CHOH adsorbed on the Co/Si-terminated CoSi(100) surface by RPBE//rev-vdW-DF2 (remark: the same calculation in rev-vdW-DF2 missed its lab check) -> formation energy relative to CH4(g), H2O(g) and H2(g) 2.08 eV